Computed values

TiSnS2Se2 in C2/m, no. 12; rVV10 (remark: without LO-TO splitting); highest phonon wavenumber at q = 0 (without LO–TO splitting): 307 1/cm
Al2Ga4SbPAs4 in Cm, no. 8; r2SCAN; m_e*: 0.10 m₀
Hf2OsIn in P4/mmm, no. 123, on the lattice of Hf2FeIn; PBEsol; bulk modulus B: 178 GPa
strontium nitride hydride in Fd-3m, no. 227, on the lattice of Sr2NF; r2SCAN; direction-averaged hole mass m_h (harmonic mean): 4.288 m₀
V5Zn2Al in I4/mmm, no. 139; PBEsol; volume per atom: 13.2 Å3/atom
HfZr2PtAu2Al3 in Amm2, no. 38; r2SCAN; longest Zr–X distance (X = first-shell neighbor): 3.548 Å
Ag4CuIn in F-43m, no. 216; r2SCAN (remark: without LO-TO splitting); highest phonon wavenumber at q = 0 (without LO–TO splitting): 270 1/cm
ZrMo2Se4Te2 in Cm, no. 8; BEEF-vdW (remark: doubtful: it includes the strain energy of another functional's geometry); ΔE_f: -0.61 eV atom⁻¹
W2MoSe6 in P-6m2, at 1 GPa; mTASK; m_e*: 0.72 m₀
CaMn2Sn2 in I4/mmm; PET-OMat-S (machine-learned potential) (remark: not the ground state; doubtful: it relaxed to a cell whose proportions differ from the given one's by over 8%); ΔE_f: -0.10 eV atom⁻¹
MoIr3 in Cmcm, no. 63; r2SCAN; N(E) within ~0.4 eV of E_F: 0.602 states/eV per atom
C4H10NO5Re in Pca21, at 1 GPa; HSEsol+SOC; calculated smallest valence-to-conduction band gap at the same k-point: 5.216 eV
SrMgSi in Pnma, no. 62; PET-MAD-S 1.6 (machine-learned potential); volume per atom: 25.4 Å3/atom
LiZrIrSn in P-43m; SCAN; N(E) within ~0.4 eV of E_F: 0.516 states/eV per atom
RuCu3Al4 in P4/mmm; r2SCAN; ρ_calc: 6.363 g/cm³; avg. NN distance r_NN: 2.554 Å; a-axis length: 3.043 Å; unit-cell edge length c: 11.26 Å; mean bond length between the Ru site and its 8 nearest neighbours: 2.549 Å
Ru4Pd5 in I4/mmm; PBEsol; volume per atom: 14.0 Å3/atom